formula & symmetry & case & theory & result \\
\hline
CoCuInSb & Pmn21 & +1.2% biaxial strain parallel to (001) & PBE & first-shell Sb bond distance (max.) 2.742 angstrom; lattice strain Δd/d0 of the (001) planes -1.122 % \\
InGaPSb & Pmm2 & +2.4% biaxial strain parallel to (100) & PBEsol & first-shell Sb bond distance (max.) 2.788 angstrom; lattice strain Δd/d0 of the (100) planes -1.579 % \\
In8AsPSb6 & Imm2 & uniaxial [100] strain of +0.75% & r2SCAN & first-shell Sb bond distance (max.) 2.856 angstrom; ⟨ε⊥⟩ -0.225 % \\